First-principles data

We ran transition-state theory on r2SCAN+rVV10 on tricarbonyl(trimethylenemethane)ruthenium adsorbed on a full inhibitor layer of bis(dimethylamino)dimethylsilane (bound by SiMe2(NMe2)2 + H* → SiC4H12N* + C2H7N; 1.8 per nm²) on OH-terminated amorphous Al2O3 (7.2 OH nm⁻²) (1.11 nm² of surface per supercell) (remark: not checked against measurements; one patch of a glass that a learned potential made; the slab has a lower form; with estimated vibrations) and found that its lg(k_des/s⁻¹), molecular desorption, T = 150 °C is 12.3.